Computed values

| formula | system | functional | remark | E − [0.833 E(rs-MgO) + 0.167 E(wz-BeO)] [meV per formula unit] |
|---|---|---|---|---|
| a (110) superlattice of rock-salt MgO and BeO | 5 and 1 cation planes in turn, stress-free | HSE06 on r²SCAN+rVV10 geometries | not checked against measurements | 168.1 |